Simulation summary

formula & symmetry & theory & result \\
\hline
RbLiSnO2 & C2/m & r2SCAN meta-GGA & hole mass in the heaviest direction 4.14 mₑ; holes' distance to the next band at their edge 0.41 eV; electrons' least distance to the next band, among the states near their edge 0.94 eV; holes' least distance to the next band, among the states near their edge 0.09 eV; electron mass in the lightest direction within the layers in r2SCAN 0.67 mₑ; ratio of the heaviest to the lightest electron mass within the layers in r2SCAN 1.1 \\
NbS2Cl2 & C2/m & r²SCAN+rVV10 & hole mass in the heaviest direction 11.18 mₑ; holes' distance to the next band at their edge 1.14 eV; electrons' least distance to the next band, among the states near their edge 0.44 eV; holes' least distance to the next band, among the states near their edge 0.89 eV; mean hole mass within the layers 3.92 mₑ \\
BaAu2GeSe4 & I222 & r²SCAN+rVV10 & hole mass in the heaviest direction 1.65 mₑ; holes' distance to the next band at their edge 1.25 eV; electrons' least distance to the next band, among the states near their edge 1.56 eV; holes' least distance to the next band, among the states near their edge 1.17 eV; greatest mass of either carrier in any direction 1.65 mₑ \\
CaMnZnP2 & P2_1/m & r2SCAN meta-GGA & hole mass in the heaviest direction 1.78 mₑ; holes' distance to the next band at their edge 0.13 eV; electrons' least distance to the next band, among the states near their edge 0.00 eV; holes' least distance to the next band, among the states near their edge 0.05 eV \\
thortveitite-type scandium digermanate & C2/m & r2SCAN meta-GGA & hole mass in the heaviest direction 9.98 mₑ; holes' distance to the next band at their edge 0.28 eV; electrons' least distance to the next band, among the states near their edge 0.26 eV; holes' least distance to the next band, among the states near their edge 0.05 eV; distance from the electrons' edge to the other spin's 0.00 eV; distance from the holes' edge to the other spin's 0.00 eV \\
sodium sulfhydrate (NaSH) & R3m & r²SCAN+rVV10 & hole mass in the heaviest direction 2.20 mₑ; holes' distance to the next band at their edge 0.00 eV; least vertical distance from the electrons' band to the next, near its edge 3.58 eV; holes' least distance to the next band, among the states near their edge 0.00 eV; distance from the electrons' edge to the other spin's 0.00 eV; distance from the holes' edge to the other spin's 0.00 eV \\
CuIn2Se3I & P1 & r²SCAN+rVV10 & hole mass in the heaviest direction 4.71 mₑ; holes' distance to the next band at their edge 0.09 eV; electrons' least distance to the next band, among the states near their edge 1.19 eV; holes' least distance to the next band, among the states near their edge 0.06 eV \\
Si7AsH7 & Pm & r²SCAN+rVV10 & hole mass in the heaviest direction 12.33 mₑ; holes' distance to the next band at their edge 0.03 eV; electrons' least distance to the next band, among the states near their edge 0.15 eV; holes' least distance to the next band, among the states near their edge 0.02 eV; distance from the electrons' edge to the other spin's 0.00 eV; distance from the holes' edge to the other spin's 0.00 eV \\
BeGeN2 & Pmc2_1 & r2SCAN meta-GGA & hole mass in the heaviest direction 1.90 mₑ; holes' distance to the next band at their edge 0.08 eV; electrons' least distance to the next band, among the states near their edge 0.43 eV; holes' least distance to the next band, among the states near their edge 0.00 eV \\
Föppl-structure dilithium peroxide & - & r2SCAN meta-GGA & hole mass in the heaviest direction 4.35 mₑ; holes' distance to the next band at their edge 0.18 eV; electrons' least distance to the next band, among the states near their edge 2.23 eV; holes' least distance to the next band, among the states near their edge 0.00 eV; distance from the electrons' edge to the other spin's 0.00 eV; distance from the holes' edge to the other spin's 0.00 eV \\
Sr3SnS4 & R3m & r2SCAN meta-GGA & hole mass in the heaviest direction 0.24 mₑ; holes' distance to the next band at their edge 2.62 eV; electrons' least distance to the next band, among the states near their edge 0.01 eV; holes' least distance to the next band, among the states near their edge 2.50 eV; greatest mass of either carrier in any direction 0.50 mₑ \\
rhombohedral BiI3 & R-3 & r²SCAN+rVV10 & hole mass in the heaviest direction 2.15 mₑ; holes' distance to the next band at their edge 0.22 eV; electrons' least distance to the next band, among the states near their edge 0.08 eV; holes' least distance to the next band, among the states near their edge 0.00 eV \\